Simulation summary

r2SCAN+rVV10 predicts that orthorhombic RbNa2Bi (space group Pmmn, No. 59) has a mass per unit volume of 3.80 g cm⁻³, an energy relative to competing phases of 15 meV/atom and a crystal binding energy relative to isolated atoms of 1.90 eV per atom.
r2SCAN+rVV10 predicts that tetragonal dipotassium tetrafluorozincate (space group I4/mmm, No. 139) has a B0 of 57 GPa.
r2SCAN, against HSE06's band edges gives interstitial Se in Mg2C3 (space group Pnnm) an acceptor energy level EA measured from the top of the valence band of 2.04 eV and a min(ET − EV, EC − ET) for the deepest defect level of 0.38 eV.
HSE06 hybrid DFT gives Mg4ZnO5 (space group Cmc21) a total magnetic moment per atom of 0.0 μB/atom.
r2SCAN meta-GGA gives the (100) cubic Hf4BN3 surface (space group Pm-3m, No. 221) (remark: on the Hf2BN side of (100), next to B and Hf) an activation barrier Ea for dissociative adsorption of N2(g) calculated with the r2SCAN functional of 1.03 eV and a r2SCAN dissociative adsorption energy of N2 (adjacent fragments) of -2.85 eV.
r2SCAN meta-GGA predicts that a Li interstitial defect (Li_i) in rhombohedral GaAl3O6 (space group R-3, No. 148) (remark: may include the filling of a band) has a Li–host binding energy for a single guest atom of -2.77 eV and an insertion voltage V_ins (one Li atom added) of -2.77 V.
G₀W₀@r2SCAN gives ZnIn2SnO6 (space group Ibca) a calculated direct–fundamental quasiparticle gap difference (G₀W₀, electron–hole interaction neglected) of 0.00 eV.
r2SCAN meta-GGA predicts that orthorhombic Ti2CuSi4 (space group Cmcm, No. 63) has a B0 of 140 GPa.